DFT results

Crystal	Space group	Case	Theory	Remark	Energy of formation [eV]
monoclinic Cu2RuO5	C2/m, No. 12	Ru_Cu⁰ (4-fold site), 32-atom host supercell, chemical potentials taken from the elemental phases	optPBE-vdW	doubtful: it includes the strain energy of another functional's geometry	-0.51
trigonal ordered PtS0.2Se0.8Te	P3m1, No. 156	Vac_Se⁰ (site 2 of 4), 45-atom host supercell, chemical potentials taken from the elemental phases	optB88-vdW	doubtful: it includes the strain energy of another functional's geometry	1.34
trigonal SnGeTe3	P-31m, No. 162	Te_Sn⁰, 30-atom host supercell, chemical potentials taken from the elemental phases	MACE-MPA-0 (machine-learned potential)	doubtful: it includes the strain energy of another functional's geometry	0.78
monoclinic Al9Ni2	P21/c, No. 14	Al_Ni⁰, 44-atom supercell, Al-rich conditions	SG4	doubtful: it includes the strain energy of another functional's geometry	1.30
orthorhombic ZnCs2Si	Cmcm, No. 63	Cu_i⁰, 32-atom host supercell, chemical potentials taken from the elemental phases	PET-OMat-S (machine-learned potential)	-	1.24
monoclinic Nb2PdS6	C2/m, No. 12	Pd_i⁰, 27-atom host supercell, chemical potentials taken from the elemental phases	r2SCAN+rVV10	-	-0.13
rhombohedral GaCr3Zn2Se8	R-3m, No. 166	Vac_Zn⁰, 28-atom host supercell, chemical potentials taken from the elemental phases	DFT-PBEsol	not the ground state	1.78
rhombohedral InHf6N	R-3, No. 148	Vac_N⁰, 32-atom host supercell, chemical potentials taken from the elemental phases	DFT-r2SCAN	doubtful	3.99
tetragonal Pd3Ti	I4/mmm, No. 139	Vac_Pd⁰ (site 2 of 2), 32-atom supercell, Pd-rich conditions	rMS-RPBEl	doubtful: it includes the strain energy of another functional's geometry	2.22
rhombohedral ordered Sc2AgIn0.5Al0.5	R-3m, No. 166	Vac_Sc⁰ (next to 4 Ag, 1 Al, 3 In and 6 Sc), 32-atom host supercell, chemical potentials taken from the elemental phases	DFT-PBEsol	-	1.94
BaCu4As2	R-3m	neutral As vacancy, 28-atom cell, from the pure elements	DFT-r2SCAN	doubtful: it includes the strain energy of another functional's geometry	1.90
monoclinic Al2MgBa2As4	C2/m, No. 12	O_i⁰, 36-atom host supercell, chemical potentials taken from the elemental phases	DFT-PBEsol	-	-2.57
monoclinic SnThK2Se4	P2/m, No. 10	Th_K⁰ (site 2 of 2), 32-atom host supercell, chemical potentials taken from the elemental phases	DFT-PBEsol	-	1.98
triclinic ordered GaP0.5Sb0.5	P1, No. 1	H_i⁰, 32-atom host supercell, chemical potentials taken from the elemental phases	DFT (LDA)	doubtful: it includes the strain energy of another functional's geometry	1.23
tetragonal Fe4Nb5Si4	I4/m, No. 87	Fe_Nb⁰ (12-fold site), 26-atom host supercell, chemical potentials taken from the elemental phases	SevenNet-0 (machine-learned potential)	-	1.48
BaPd3Ga4	P4/mmm	neutral Ga vacancy, 32-atom cell, from the pure elements	DFT-HSE06	doubtful: it includes the strain energy of another functional's geometry	1.43
tetragonal Sn3InAg12	P4/mmm, No. 123	Vac_Sn⁰ (site 1 of 2), 32-atom host supercell, chemical potentials taken from the elemental phases	AM05	doubtful: it includes the strain energy of another functional's geometry	1.16
Ga5AlP3Sb3	Pmm2	neutral Al-on-P antisite (site 3 of 3), 24-atom cell, from the pure elements	PET-OMat-S (machine-learned potential)	-	2.65
Ca2IrRh3	R-3m	neutral Rh-on-Ir antisite, 24-atom cell, from the pure elements	revTPSS	doubtful: it includes the strain energy of another functional's geometry	0.08
rhombohedral ordered W0.875Mo0.125	R-3m, No. 166	Vac_W⁰ (site 1 of 3), 32-atom supercell, W-rich conditions	DFT-PBEsol	doubtful	3.48
RhPtGe	F-43m	neutral Pt vacancy, 24-atom cell, from the pure elements	rev-vdW-DF2	doubtful: it includes the strain energy of another functional's geometry	1.22
tetragonal SnZr2	I4/mcm, No. 140	B_i⁰, 24-atom supercell, Zr-rich conditions	N12	doubtful: it includes the strain energy of another functional's geometry	0.62
Mg7YZn5	Cm	neutral Zn vacancy (12-fold site), 26-atom cell, from the pure elements	rev-vdW-DF2	doubtful: it includes the strain energy of another functional's geometry	1.18
tetragonal Cu4FeS4	I-42m, No. 121	Cu_S⁰, 36-atom host supercell, chemical potentials taken from the elemental phases	DFT-HSE06	doubtful: it includes the strain energy of another functional's geometry	2.34